First-principles data

With DFT-r2SCAN, we obtain for the Rh-Ni-Ga compound Rh$_{2}$NiGa in No. 123 an absorption of a small sphere in water (400 to 700 nm) of 13 μm²/μm³ and an absorption of a small sphere in water (700 to 1350 nm) of 4.4 μm²/μm³.

Calculations on Ca2MgAu3Ga4 in P-4m2 with DFT-r2SCAN yield an absorption of a small sphere in water (400 to 700 nm) of 27 μm²/μm³ and an absorption of a small sphere in water (700 to 1350 nm) of 4.9 μm²/μm³.

Calculations on Ba2CaZn in P4/mmm with DFT-r2SCAN yield an absorption of a small sphere in water (400 to 700 nm) of 47 μm²/μm³ and an absorption of a small sphere in water (700 to 1350 nm) of 7.5 μm²/μm³.

With DFT-r2SCAN, we obtain for Mn3Ru in Cmcm an absorption of a small sphere in water (400 to 700 nm) of 12 μm²/μm³ and an absorption of a small sphere in water (700 to 1350 nm) of 4.8 μm²/μm³.

With DFT-r2SCAN, we obtain for the Ti-Mn compound Ti$_{3}$Mn in No. 63 an absorption of a small sphere in water (400 to 700 nm) of 13 μm²/μm³ and an absorption of a small sphere in water (700 to 1350 nm) of 5.9 μm²/μm³.

With DFT-r2SCAN, we obtain for the Pd-Cu-Ag compound Pd$_{2}$Cu$_{5}$Ag$_{2}$ in No. 12 an absorption of a small sphere in water (400 to 700 nm) of 24 μm²/μm³ and an absorption of a small sphere in water (700 to 1350 nm) of 4.4 μm²/μm³.

Calculations on nickel zinc phosphide (Ni$_{2}$ZnP) in No. 62 with DFT-r2SCAN yield an absorption of a small sphere in water (400 to 700 nm) of 15 μm²/μm³ and an absorption of a small sphere in water (700 to 1350 nm) of 6.3 μm²/μm³.

With DFT-r2SCAN, we obtain for the Nb-V-Ru compound Nb$_{3}$VRu$_{2}$ in No. 65 an absorption of a small sphere in water (400 to 700 nm) of 8.9 μm²/μm³ and an absorption of a small sphere in water (700 to 1350 nm) of 2.9 μm²/μm³.

Calculations on Ta2V3Mn in R-3m with DFT-r2SCAN yield an absorption of a small sphere in water (400 to 700 nm) of 8.7 μm²/μm³ and an absorption of a small sphere in water (700 to 1350 nm) of 2.5 μm²/μm³.

With DFT-r2SCAN, we obtain for yttrium gold silicide (Y$_{2}$AuSi$_{3}$) in No. 69 an absorption of a small sphere in water (400 to 700 nm) of 13 μm²/μm³ and an absorption of a small sphere in water (700 to 1350 nm) of 5.2 μm²/μm³.

With DFT-r2SCAN, we obtain for YRuSn2 in Cmcm an absorption of a small sphere in water (400 to 700 nm) of 13 μm²/μm³ and an absorption of a small sphere in water (700 to 1350 nm) of 5.6 μm²/μm³.

Calculations on Chevrel phase HoMo$_{6}$S$_{8}$ with DFT-r2SCAN yield an absorption of a small sphere in water (400 to 700 nm) of 8.0 μm²/μm³ and an absorption of a small sphere in water (700 to 1350 nm) of 1.1 μm²/μm³.

Calculations on the Mg-Pt-Ga compound MgPt$_{9}$Ga$_{2}$ in No. 123 with DFT-r2SCAN yield an absorption of a small sphere in water (400 to 700 nm) of 10 μm²/μm³ and an absorption of a small sphere in water (700 to 1350 nm) of 4.5 μm²/μm³.

With DFT-r2SCAN, we obtain for La2ZnSn in Fm-3m an absorption of a small sphere in water (400 to 700 nm) of 16 μm²/μm³ and an absorption of a small sphere in water (700 to 1350 nm) of 5.6 μm²/μm³.

With DFT-r2SCAN, we obtain for CaPd2Sb in Pnma an absorption of a small sphere in water (400 to 700 nm) of 17 μm²/μm³ and an absorption of a small sphere in water (700 to 1350 nm) of 5.6 μm²/μm³.

Calculations on Y2Ag7Al3 in P2/m with DFT-r2SCAN yield an absorption of a small sphere in water (400 to 700 nm) of 26 μm²/μm³ and an absorption of a small sphere in water (700 to 1350 nm) of 5.4 μm²/μm³.

With DFT-r2SCAN, we obtain for chromium iron silicide (Cr$_{3}$Fe$_{2}$Si$_{2}$) in No. 160 an absorption of a small sphere in water (400 to 700 nm) of 8.5 μm²/μm³ and an absorption of a small sphere in water (700 to 1350 nm) of 2.4 μm²/μm³.

With DFT-r2SCAN, we obtain for the Sr-Rh-Zn compound Sr$_{4}$Rh$_{2}$Zn$_{3}$ in No. 12 an absorption of a small sphere in water (400 to 700 nm) of 27 μm²/μm³ and an absorption of a small sphere in water (700 to 1350 nm) of 8.9 μm²/μm³.

Calculations on the La-Pt compound La$_{2}$Pt$_{3}$ in No. 71 with DFT-r2SCAN yield an absorption of a small sphere in water (400 to 700 nm) of 14 μm²/μm³ and an absorption of a small sphere in water (700 to 1350 nm) of 7.4 μm²/μm³.

With DFT-r2SCAN, we obtain for hafnium nickel arsenide (Hf$_{2}$Ni$_{9}$As) in No. 123 an absorption of a small sphere in water (400 to 700 nm) of 11 μm²/μm³ and an absorption of a small sphere in water (700 to 1350 nm) of 2.7 μm²/μm³.

Calculations on ordered ScGa$_{0.2}$Al$_{0.8}$ in No. 123 with DFT-r2SCAN yield an absorption of a small sphere in water (400 to 700 nm) of 14 μm²/μm³ and an absorption of a small sphere in water (700 to 1350 nm) of 3.0 μm²/μm³.

With DFT-r2SCAN, we obtain for Rh2Se3 in P-31c an absorption of a small sphere in water (400 to 700 nm) of 15 μm²/μm³ and an absorption of a small sphere in water (700 to 1350 nm) of 5.1 μm²/μm³.

Calculations on La3Ag2Al4 in C2/m with DFT-r2SCAN yield an absorption of a small sphere in water (400 to 700 nm) of 17 μm²/μm³ and an absorption of a small sphere in water (700 to 1350 nm) of 4.6 μm²/μm³.

With r2SCAN+rVV10, we obtain for La$_{8}$SiBi$_{3}$Te$_{4}$ in No. 166 an absorption of a small sphere in water (400 to 700 nm) of 11 μm²/μm³ and an absorption of a small sphere in water (700 to 1350 nm) of 7.2 μm²/μm³.